First-principles data

Compound & Case & Theory & Remark & Result \\
\hline
a free-standing (110) film of 12 cation layers cut from cubic (Fm-3m) HfO2 & bare, held to its symmetry & one-shot HSE06 on r2SCAN+rVV10 orbitals and geometries & not checked against measurements; keeps its phase only while its symmetry is held & surface energy (mean of both faces) 1.51 J/m2; energy relative to the bulk monoclinic (P21/c) phase 520.3 meV per cation \\
polar o-phase (Pca21) ZrO$_{2}$ (101) film with 8 layers of metal ions and vacuum on both sides & polar axis c, at -1.5% biaxial strain, with 1 × (OH⁻ added on the positive face and H⁺ added on the negative face) per 36 Å² cell & r2SCAN on r2SCAN+rVV10 geometries & not checked against measurements & surface energy (mean of both faces, relative to the equally strained crystal and free H2O at 0 K) 1.15 J/m2; energy relative to the bulk monoclinic (P21/c) phase without strain and free H2O at 0 K 396.4 meV per cation; energy of the equally strained crystal that it was cut from relative to the bulk monoclinic (P21/c) phase without strain 73.8 meV per cation \\
polar o-phase (Pca21) Hf$_{0.5}$Zr$_{0.5}$O$_{2}$ (001) film with 6 layers of metal ions and vacuum on both sides & polar axis c, Hf and Zr in alternate planes, at -1.5% biaxial strain, with 1 × (OH⁻ added on the positive face and H⁺ added on the negative face) per 26 Å² cell & r2SCAN+rVV10 & not checked against measurements & surface energy (mean of both faces, relative to the equally strained crystal and free H2O at 0 K) 1.49 J/m2; energy relative to the bulk monoclinic (P21/c) phase without strain and free H2O at 0 K 460.2 meV per cation; energy of the equally strained crystal that it was cut from relative to the bulk monoclinic (P21/c) phase without strain 63.1 meV per cation \\